Simulation summary

Within r2SCAN+rVV10, a Cr atom (bonded to 6 C) of intact adsorbed Cr(CO)6 on bare Mo(110) slab (at a coverage of 0.89/nm²) is found to have a distance from Cr to its nearest bonded C neighbour of 1.89 Å, a largest bonded Cr–C distance of 2.03 Å and a perpendicular height above the outermost heavy atom of the adsorbate-free substrate of 2.4 Å.